Computed values

Sr5Ga2As6 (Pbam), (041) surface
functional: r²SCAN
surface formation energy: 0.64 J/m2

HfGe11N16 (Pm), (20-1) surface
functional: r²SCAN
remark: may be polar
surface formation energy: 1.66 J/m2

Zn8Ge4Si4P15N (P1, No. 1), (2-10) slab
functional: r²SCAN
surface formation energy: 0.92 J/m2

Sc5SbTe4 (I4/m, No. 87), (001) slab
functional: r²SCAN
surface formation energy: 0.44 J/m2